Simulation summary

boron carbide (C2, no. 5) by r²SCAN+rVV10 → formation energy -0.12 eV per atom; vs lab value: B4C (R-3m): formation enthalpy = -71 kJ/mol (298 K)